First-principles data

tetragonal MgPbSeS (I41md) | PET-MAD-S 1.6 (machine-learned potential) | volume: 24.1 Å³ per atom
orthorhombic Sr2Fe2MnCoSi4 (C222) | optPBE-vdW | magnetization M: 0.17 μB per atom
Ti6PtTe2 (P-62m) | HSE06 | computed electronic band gap: 0.00 eV
triclinic gold indium selenide AuInSe2 (P1) | r²SCAN-L | volume: 27.7 Å³ per atom
cubic hafnium selenide HfSe (F-43m) | RPA@r²SCAN | relative energy E_rel (reference: P-6m2 structure): 960.3 meV atom⁻¹
monoclinic AgSb3O6 (P2/m) | r2SCAN (remark: doubtful) | harmonic mean of the directional hole effective masses: 1.280 m_e
AgAlO2 (P63/mmc), +0.75% biaxial strain in the (11-20) plane | r²SCAN+D3(BJ) | lowest zone-center optical phonon frequency (negative if imaginary): 49.56 cm⁻¹ | mean electronic dielectric constant ε∞: 5.337 | directionally averaged long-wavelength refractive index: 2.310
monoclinic intermetallic PtRhCu10 (C2/m) | r2SCAN | mean interatomic distance between rhodium and its 12 nearest neighbouring atoms: 2.585 angstrom | mean interatomic distance between platinum and its 12 nearest neighbouring atoms: 2.594 angstrom
trigonal SrPbSeO6 (P312), lattice fixed to that of SrPbTeO6 | PBEsol (remark: doubtful) | ε(0): 14.8
rhombohedral intermetallic LaAuPdIn (R3m) | LDA | computed electronic band gap: 0.00 eV
orthorhombic scandium nickel phosphide Sc2NiP (Amm2) | r2SCAN | lowest zone-center optical phonon frequency (negative if imaginary): 162.8 cm⁻¹
rhombohedral CaLaAsS (R3m) | PBEsol | conduction-band effective mass: 0.29 m_e